{"compound": "Pd4Cu3In2", "space_group": "C2/m, monoclinic", "system": "neutral Cu-on-Pd antisite (next to 6 Cu, 3 In and 3 Pd), 36-atom cell, from the pure elements", "method": "DFT-PBEsol", "defect formation energy [eV]": 0.63}
{"compound": "Pd2NiAg3Sn2", "space_group": "Pm, monoclinic", "system": "Pd-site Li (site 2 of 2), 1 in 8", "method": "r²SCAN+SOC", "electronic DOS in a window of about ±0.4 eV centered on the Fermi energy [states/eV per atom]": 0.435}